DFT results

Calculations on Pt5NiSi3(010) surface (space group Amm2) (film 22.5 angstroms in thickness) with GGA-PBEsol yield a density of states N(E) averaged over approximately EF ± 0.2 eV of 0.239 states/eV per atom.
Calculations on the (11-20) surface of InPb (space group R-3m) (14.0 Å film) with RPBE yield a density of states N(E) averaged over approximately EF ± 0.2 eV of 0.527 states/eV per atom.
Calculations on a (001) film of CuZr2 (film thickness ~11 Å) with GGA-PBEsol yield a density of states N(E) averaged over approximately EF ± 0.2 eV of 1.603 states/eV per atom.
With DFT-LDA, we obtain for the (001) surface of AgCu2Sn (space group Cmcm) (4.4 Å film) a density of states N(E) averaged over approximately EF ± 0.2 eV of 0.507 states/eV per atom.
With rVV10, we obtain for C49 TiSi2(001) surface (film 7.1 angstroms in thickness) a density of states N(E) averaged over approximately EF ± 0.2 eV of 0.450 states/eV per atom.
Calculations on the (100) surface of RuNiSi4 (space group C2/m) (6.3 Å film) with r²SCAN yield a density of states N(E) averaged over approximately EF ± 0.2 eV of 0.468 states/eV per atom.
Calculations on CoPt2Cu (space group Pmmm) with GGA-PBEsol yield a density of states N(E) averaged over approximately EF ± 0.2 eV of 0.893 states/eV per atom, a mean carrier speed at the Fermi energy of 3.445 10⁵ m/s, a spin polarisation near the Fermi level of -56.61 % and a max. atomic spin moment ms of 1.989 μB.
Calculations on orthorhombic MoB with GGA-PBE yield a density of states N(E) averaged over approximately EF ± 0.2 eV of 0.444 states/eV per atom and a mean carrier speed at the Fermi energy of 5.858 10⁵ m/s.
With r²SCAN, we obtain for a (001) film of Fe (about 14 Å thick) a density of states N(E) averaged over approximately EF ± 0.2 eV of 0.781 states/eV per atom, a spin polarisation near the Fermi level of -67.31 % and a max. atomic spin moment ms of 2.947 μB.
With AM05, we obtain for MnP-type PtSi(010) surface (film 3.6 angstroms in thickness) a density of states N(E) averaged over approximately EF ± 0.2 eV of 0.584 states/eV per atom.
With GGA-PBE, we obtain for PtPdSi2(010) surface (space group P21/m) (film 3.6 angstroms in thickness) a density of states N(E) averaged over approximately EF ± 0.2 eV of 0.614 states/eV per atom.
Calculations on InGaSb2 (space group Cm) with DFT-LDA yield a density of states N(E) averaged over approximately EF ± 0.2 eV of 0.406 states/eV per atom.